We ran r2SCANh on NiO (Fm-3m) and found that its net magnetic moment μ is 0.00 μB/atom. When a (001)-oriented surface of TbMn2Si2 (I4/mmm, no. 139) is calculated with DFT-r2SCAN, the workfunction is 3.19 eV. We ran r2SCAN+rVV10 on Zn2TeS (I-42d) and found that its formation energy per atom is -0.72 eV atom⁻¹. We ran revTPSS on Sc3C4 (P4/mnc, no. 128) and found that its density is 3.62 g/cm^3 and its total density of states (TDOS) at EF is 0.20 per eV per atom. When K5Na3Ta3Nb5O24 (P1, no. 1) is calculated with DFT-HSE06, the computed band gap is 3.56 eV. We ran DFT-r2SCAN on CeRh2As2 (P4/nmm, no. 129) and found that its net magnetic moment μ is 0.07 μB/atom. When Pb4Hf3TeO13 (R3m, no. 160) is calculated with DFT-HSE06, the computed Eg^dir is 3.29 eV, the density is 9.20 g/cm^3 and the ΔE vs. competing phases is -10 meV/atom. When Cu2HgSnTeSe3 (Cm, no. 8) is calculated with r2SCAN+rVV10, the computed band gap is 0.00 eV. We ran DFT-r2SCAN on Cu2ZnGeSe2S2 (C2, no. 5) and found that its shear modulus μ is 33 GPa and its tensile modulus is 87 GPa. When Cu2Al2TeS3 (C2, no. 5) is calculated with r2SCAN+rVV10, the formation energy per atom is -0.78 eV atom⁻¹. When SrNi2Ir3 (P6/mmm, no. 191) is calculated with DFT-r2SCAN, the shear modulus μ is 87 GPa and the tensile modulus is 226 GPa. When Pb2HfTiO6 (I4mm, no. 107) is calculated with r2SCAN+U, the formation energy per atom is -2.69 eV atom⁻¹. We ran DFT-r2SCAN on Zr6O (R-3, no. 148) (no spin) and found that its density is 6.54 g/cm^3, its cohesive energy is 6.16 eV atom⁻¹ and its total density of states (TDOS) at EF is 0.412 per eV per atom. We ran DFT-r2SCAN on the (210) surface of TiCuSi (Pnma) and found that its hydrogen adsorption energy calculated with the r²SCAN functional is -0.58 eV, its sulfur adsorption energy calculated with the r²SCAN functional is -2.18 eV and its hydrogen adsorption energy minus sulfur adsorption energy with the r2SCAN meta-GGA functional is 1.59 eV. When Bi2Ge2Se5 (P-3m1, no. 164) is calculated with G₀W₀@r2SCAN, the computed fundamental band gap from G₀W₀ is 0.65 eV. When a dilute Tl solute in Pt2Si3 (P63/mmc) is calculated with DFT-r2SCAN, the ΔH_sol(Tl) is 0.73 eV, the enthalpy of dissolution per Tl atom at saturation is 0.73 eV, the Tl solute misfit volume ΔV is 9.7 Å³ and the Tl–vacancy binding energy is 0.10 eV. We ran r2SCAN+rVV10 on HgSnSbP (Cc, no. 9) and found that its net magnetic moment μ is 0.00 μB/atom. We ran DFT-r2SCAN on a (20-21)-oriented surface of AlB2-type ThSi2 and found that its surface formation energy is 1.03 J/m². When a neutral vacancy on the copper sublattice in SmPt3Cu2 (P6/mmm, no. 191) is calculated with DFT-r2SCAN (remark: 4f moments left out), the vacancy-induced change in total magnetic moment is 0.00 μ_B. When Zn2InPN4 (Pmn21) is calculated with HSE06 with spin-orbit coupling, the difference between the direct and fundamental band gaps (HSE06+SOC) is 0.02 eV and the decrease in the HSE06 bandgap on including SOC is 0.00 eV. When a (201)-oriented surface of SrSn2Br6 (C2/m, no. 12) (atoms: as cut) is calculated with DD-RSH-CAM, as a correction to r2SCAN+rVV10, the ionization energy (IE) calculated with the DD-RSH-CAM hybrid functional is 7.92 eV and the depth of the DD-RSH-CAM conduction band minimum below the vacuum level is 3.67 eV. We ran DFT-PBEsol on a (11-20)-oriented surface of NdVGe3 (P6_3/mmc, no. 194) and found that its surface formation energy is 1.23 J/m². We ran DFT-r2SCAN on a (100)-oriented surface of Ca4Al2Si2O11 (C2, no. 5) and found that its surface formation energy is 1.44 J/m². We ran DFT-r2SCAN on MnWN2 (Pbcm, no. 57) and found that its energy of the FM state above the lowest magnetic order (collinear or noncollinear) is 294 meV per magnetic atom.